Calculated properties

interstitial B at the coincidence interface of Al3Sc(111) with Si-terminated 3C-SiC(111), 1.16 nm² of interface per solute atom, surface cell ratio 4:13, relative rotation 13.9°, residual SiC strain 4.1% / 4.1% by RPBE (remark: the same calculation in r2SCAN missed its lab check; an idealized interface, with no sites tried inside the SiC; the conductor would break within itself first) => Rice-Wang strengthening energy per solute atom (positive = strengthening, negative = embrittling), solute remaining on the Al3Sc surface 0.17 eV
adsorbed Pt monomer on Cu(110) stretched biaxially by 1.5% by transition-state theory on RPBE with r²SCAN+rVV10's prefactor (remark: not checked against measurements) => hopping rate per path in the easiest direction at 25 °C 52000 s⁻¹, hopping rate per path in the easiest direction at 100 °C 1.7e+06 s⁻¹, hopping rate per path in the easiest direction at 250 °C 9.1e+07 s⁻¹, hopping rate per path in the easiest direction at 400 °C 8.2e+08 s⁻¹
gas-phase dissociative ionization e⁻ + YEt2(NH2) → YEt(NH2)⁺ (rearranged) + C2H5 + 2 e⁻ by CCSD(T)//ωB97X-D3(BJ) (remark: not checked against measurements) => 0 K thermochemical threshold energy 8.07 eV
bare Pt(111) substrate, ordered monolayer of the carboxylic acid C8H8O2 (R-COOH → RCOO* + ½ H2, R = benzyl), molecules packed at 3.75 per nm², 1 to a cell by optB88-vdW on rev-vdW-DF2 geometries (remark: not checked against measurements) => energy of reaction per attached molecule starting from the unfunctionalised substrate and the gas (negative if downhill) -1.07 eV